CdI2-type titanium ditelluride by r²SCAN+rVV10 -> exfoliation energy 22.5 meV/Å², exfoliation energy without the dispersion term 5.8 meV/Å²